Simulation summary

## pre-reaction complex of the gas-phase silylation RuCl2(CO)3 + Si2H6 → Ru(SiH3)Cl(CO)3 + SiH3Cl, spin multiplicity 1
ωB97M-V//ωB97X-D3(BJ) results
remark: not checked against measurements
enthalpy at 298 K relative to the separated reactants: -84.2 kJ/mol

## reactant complex of the gas-phase abstraction Ir(EtCp)(cod) + OH → Ir(cyclo[CH2CH2CHCHCH2CHCHCH])(EtCp) + H2O, doublet; cod: 1,5-cyclooctadiene
PBE0-D3(BJ)//ωB97X-D3(BJ) results
remark: not checked against measurements
enthalpy at 298 K relative to the separated reactants: -58.2 kJ/mol

## the product complex of the gas-phase ligand exchange Ru(C2H5)Cp(CO)2 + BH3 → RuHCp(CO)2 + BH2CH2CH3, singlet
PW6B95-D3(BJ)//ωB97X-D3(BJ) results
remark: not checked against measurements
enthalpy at 298 K relative to the separated reactants: -112.5 kJ/mol

## product complex for the gas-phase abstraction reaction WCl6 + CH3 → WCl5 + CH3Cl, multiplicity = 2
PW6B95-D3(BJ)//ωB97X-D3(BJ) results
remark: not checked against measurements; strong spin-orbit coupling is left out
enthalpy at 298 K relative to the separated reactants: -162.9 kJ/mol

## the reactant complex of the gas-phase abstraction Ru(cymene)(chd) + OH → Ru(cyclo[C(C(CH3)2)CHCHC(CH3)CHCH])(chd) + H2O, doublet; chd: 1,3-cyclohexadiene, cymene: p-cymene
ωB97M-V//ωB97X-D3(BJ) results
remark: not checked against measurements
enthalpy at 298 K relative to the separated reactants: -138.5 kJ/mol

## the product complex of the gas-phase ligand exchange HfCl4 + Si2H6 → HfHCl3 + SiH3SiH2Cl, singlet
r2SCAN-D4//ωB97X-D3(BJ) results
remark: not checked against measurements
enthalpy at 298 K relative to the separated reactants: 95.9 kJ/mol

## entrance-channel complex of the gas-phase HfI4 + Si(OH)(OSiH3)3 → Hf(OSi(OSiH3)3)I3 + HI reaction, singlet; second reactant: a molecular model of a lone silanol; surface modeled: silica
PBE0-D3(BJ)//ωB97X-D3(BJ) results
remark: not checked against measurements
enthalpy at 298 K relative to the separated reactants: -79.1 kJ/mol

## initial complex of MoO2Br2 with AlH3 on the gas-phase ligand-exchange pathway to MoH(O)2Br + AlH2Br, spin multiplicity 1
PBE0-D3(BJ)//ωB97X-D3(BJ) results
remark: not checked against measurements
enthalpy at 298 K relative to the separated reactants: -83.1 kJ/mol

## product complex of the gas-phase protolysis Ir(acac)(cod) + HCl → Ir(cod)Cl + Hacac, singlet; Hacac: acetylacetone (enol), acac: acetylacetonate, cod: 1,5-cyclooctadiene
r2SCAN-D4//ωB97X-D3(BJ) results
remark: not checked against measurements
enthalpy at 298 K relative to the separated reactants: -47.0 kJ/mol

## reactant complex (RC) for the addition reaction VOCl3 + N2H4 → V(NH2NH)(OH)Cl3 in the gas phase, spin multiplicity 1
r2SCAN-D4//ωB97X-D3(BJ) results
remark: not checked against measurements
enthalpy at 298 K relative to the separated reactants: -77.0 kJ/mol

## the reactant complex of the gas-phase abstraction Zn(C2H5)2 + OH → Zn(C2H4)(C2H5) + H2O, doublet
ωB97M-V//ωB97X-D3(BJ) results
remark: not checked against measurements
enthalpy at 298 K relative to the separated reactants: -169.5 kJ/mol

## product complex for the gas-phase abstraction reaction TaCl5 + SiH3 → TaCl4 + SiH3Cl, multiplicity = 2
ωB97M-V//ωB97X-D3(BJ) results
remark: not checked against measurements; strong spin-orbit coupling is left out
enthalpy at 298 K relative to the separated reactants: -141.3 kJ/mol

## entrance-channel complex of the gas-phase WCl5 + Si(OH)(CH3)(OSiH3)2 → W(OSi(CH3)(OSiH3)2)Cl4 + HCl reaction, doublet; second reactant: a molecular model of a silanol beside a methyl; surface modeled: a low-k organosilicate
ωB97M-V//ωB97X-D3(BJ) results
remark: not checked against measurements; strong spin-orbit coupling is left out
enthalpy at 298 K relative to the separated reactants: -88.2 kJ/mol

## initial complex of IrCl3 with Zn(C2H5)2 on the gas-phase ligand-exchange pathway to Ir(C2H5)Cl2 + Zn(C2H5)Cl, multiplicity = 3
PBE0-D3(BJ)//ωB97X-D3(BJ) results
remark: not checked against measurements; strong spin-orbit coupling is left out
enthalpy at 298 K relative to the separated reactants: -67.2 kJ/mol

## entrance-channel complex of the protolysis TaCl5(g) + CH3CH(CH3)OH(g) → Ta(CH3CH(CH3)O)Cl4(g) + HCl(g), spin multiplicity 1
PBE0-D3(BJ)//ωB97X-D3(BJ) results
remark: not checked against measurements
enthalpy at 298 K relative to the separated reactants: -91.7 kJ/mol

## intermediate of the gas-phase ligand exchange WOCl4 + Al(N(CH3)2)3 → WO(N(CH3)2)Cl3 + Al(N(CH3)2)2Cl, on the singlet surface, new bonds made with the old ones still present
PBE0-D3(BJ)//ωB97X-D3(BJ) (ωB97X-V for some structures) results
remark: not checked against measurements
enthalpy at 298 K relative to the separated reactants: -143.5 kJ/mol

## intermediate of the gas-phase reaction Ru(C2H5)Cp(CO)2 + cyclo[CH2SiH2CH2SiH2] → Ru(CH2SiH2CH2SiH2CH2CH3)Cp(CO)2, singlet, whose only reacting bonds are the old Ru-C and the new Ru-C; second reactant: a molecular model of a carbosilane ring of two Si; surface modeled: a low-k organosilicate
PW6B95-D3(BJ)//ωB97X-D3(BJ) results
remark: not checked against measurements
enthalpy at 298 K relative to the separated reactants: 172.1 kJ/mol

## product complex for the gas-phase ligand-exchange reaction ZrF4 + Si2H6 → ZrHF3 + SiH3SiH2F, spin multiplicity 1
ωB97M-V//ωB97X-D3(BJ) results
remark: not checked against measurements
enthalpy at 298 K relative to the separated reactants: 57.2 kJ/mol

## an intermediate of the gas-phase ligand exchange Rh(C2H4)2(acac) + Al(CH3)3 → Rh(C2H4)2(CH3) + Al(acac)(CH3)2, singlet, with both the old and the new bonds; acac: acetylacetonate
r2SCAN-D4//ωB97X-D3(BJ) results
remark: not checked against measurements
enthalpy at 298 K relative to the separated reactants: -70.5 kJ/mol

## the product complex of the gas-phase ligand exchange Sn(CH3)4 + AlH3 → SnH(CH3)3 + AlH2(CH3), singlet
ωB97M-V//ωB97X-D3(BJ) results
remark: not checked against measurements
enthalpy at 298 K relative to the separated reactants: -58.0 kJ/mol

## reactant complex of the gas-phase abstraction Ru(CH2CHCHCH2)(PhEt) + CH3 → Ru(cyclo[C(CHCH3)CHCHCHCHCH])(CH2CHCHCH2) + CH4, doublet; PhEt: ethylbenzene
r2SCAN-D4//ωB97X-D3(BJ) results
remark: not checked against measurements
enthalpy at 298 K relative to the separated reactants: -6.0 kJ/mol

## intermediate minimum on the potential energy surface for the gas-phase ligand exchange CuI + AlCl3 → CuCl + AlCl2I, on the singlet surface, new bonds made with the old ones still present
PBE0-D3(BJ)//ωB97X-D3(BJ) results
remark: not checked against measurements
enthalpy at 298 K relative to the separated reactants: -154.5 kJ/mol

## reactant complex of the gas-phase abstraction Rh(cod)Cp + OH → Rh(cyclo[CH2CH2CHCHCH2CHCHCH])Cp + H2O, doublet; cod: 1,5-cyclooctadiene
ωB97M-V//ωB97X-D3(BJ) results
remark: not checked against measurements
enthalpy at 298 K relative to the separated reactants: -66.6 kJ/mol

## entrance-channel complex of the gas-phase Si(OCH3)3(CH2CH2CH3) + HOSiH2OSiH2OH → Si(OCH3)2(CH2CH2CH3)(OSiH2OSiH2OH) + CH3OH reaction, singlet; second reactant: a molecular model of a pair of neighbouring silanols; surface modeled: silica
r2SCAN-D4//ωB97X-D3(BJ) results
remark: not checked against measurements
enthalpy at 298 K relative to the separated reactants: -60.7 kJ/mol

## an intermediate of the gas-phase ligand exchange Ni(CH2CHCH2)Cp + AlCl3 → NiCpCl + Al(CH2CHCH2)Cl2, singlet, with both the old and the new bonds
ωB97M-V//ωB97X-D3(BJ) results
remark: not checked against measurements; spin-contaminated
enthalpy at 298 K relative to the separated reactants: -88.6 kJ/mol

## product complex of the gas-phase ligand exchange SiHCl3 + Al(N(CH3)2)3 → SiCl3N(CH3)2 + AlH(N(CH3)2)2, spin multiplicity 1
r2SCAN-D4//ωB97X-D3(BJ) results
remark: not checked against measurements
enthalpy at 298 K relative to the separated reactants: -50.5 kJ/mol

## intermediate of the gas-phase ligand exchange Ti(N(CH3)2)4 + SiH2Cl2 → Ti(N(CH3)2)3Cl + SiH2ClN(CH3)2, singlet, containing both reactant and product bonds, off the reaction pathway
PBE0-D3(BJ)//ωB97X-D3(BJ) results
remark: not checked against measurements
enthalpy at 298 K relative to the separated reactants: -27.7 kJ/mol

## reactant complex of the gas-phase abstraction Ir(EtCp)(chd) + OH → Ir(cyclo[C(CHCH3)CHCHCHCH])(chd) + H2O, doublet; chd: 1,3-cyclohexadiene
PBE0-D3(BJ)//ωB97X-D3(BJ) results
remark: not checked against measurements
enthalpy at 298 K relative to the separated reactants: -62.1 kJ/mol

## product complex of the gas-phase protolysis Mo(CH2CHCH2)Cp(CO)2 + HCOOH → Mo(CH2CHCH2)(HCOO)(CO)2 + CpH, spin multiplicity 1
PW6B95-D3(BJ)//ωB97X-D3(BJ) results
remark: not checked against measurements
enthalpy at 298 K relative to the separated reactants: 52.7 kJ/mol

## initial complex of MoCl4 with AlH(CH3)2 on the gas-phase ligand-exchange pathway to MoHCl3 + Al(CH3)2Cl, multiplicity = 3
r2SCAN-D4//ωB97X-D3(BJ) results
remark: not checked against measurements
enthalpy at 298 K relative to the separated reactants: -48.3 kJ/mol

## product complex for the gas-phase ligand-exchange reaction TiBr4 + AlCl3 → TiBr3Cl + AlBrCl2, spin multiplicity 1
PW6B95-D3(BJ)//ωB97X-D3(BJ) results
remark: not checked against measurements
enthalpy at 298 K relative to the separated reactants: -59.0 kJ/mol

## product complex of the gas-phase reaction Si(CH3)2(N(CH3)2)2 + Si(OCH3)(OSiH3)3 → Si(CH3)2(OCH3)(N(CH3)2) + Si(OSiH3)3(N(CH3)2), singlet; second reactant: a molecular model of a methoxy group; surface modeled: silica
r2SCAN-D4//ωB97X-D3(BJ) results
remark: not checked against measurements
enthalpy at 298 K relative to the separated reactants: -31.5 kJ/mol